Simulation summary

Compound & Symmetry & System & Method & Result \\
\hline
CdMgTe$_{2}$ & P$\bar{4}$m2 & - & SevenNet-0 (machine-learned potential) & G$_{H}$ 10.93 GPa; E$_{VRH}$ 29.82 GPa; elastic tensor component C$_{11}$ 53.87 GPa; elastic tensor component C$_{12}$ 24.28 GPa; elastic tensor component C$_{13}$ 31.75 GPa; elastic tensor component C$_{33}$ 45.97 GPa \\
BiLi$_{3}$O$_{4}$ & I$\bar{4}$3m & on the lattice of Li3NbO4 & DFT (PBEsol) & G$_{H}$ 60.65 GPa; E$_{VRH}$ 158.0 GPa; elastic tensor component C$_{11}$ 194.4 GPa; elastic tensor component C$_{12}$ 102.5 GPa; elastic tensor component C$_{44}$ 73.03 GPa \\
Al$_{3}$As$_{5}$Ga$_{2}$ & Cm & - & PET-OMAD-S (machine-learned potential) & G$_{H}$ 36.45 GPa; E$_{VRH}$ 92.29 GPa; Hill-averaged Poisson ratio 0.266; empirically estimated Vickers hardness 5.504 GPa; v$_{L}$ (polycrystal) 5.141 km/s; transverse acoustic velocity v$_{T}$ in polycrystalline form 2.903 km/s \\
BeHg$_{2}$Se$_{5}$Zn$_{2}$ & R3m & - & PET-OMat-S (machine-learned potential) & G$_{H}$ 20.12 GPa; E$_{VRH}$ 53.33 GPa; elastic tensor component C$_{11}$ 72.93 GPa; elastic tensor component C$_{12}$ 37.71 GPa; elastic tensor component C$_{13}$ 34.06 GPa; elastic tensor component C$_{33}$ 106.1 GPa \\